Calculated properties

- GeSnO3 (I4/m), at 0.5 GPa: PET-MAD-S 1.6 (machine-learned potential) mean atomic volume 15.9 Å^3/atom